Computed values

C9H11MnN9O2 in C2/c by r²SCAN+rVV10 → site moments (Mn) 4.24 μB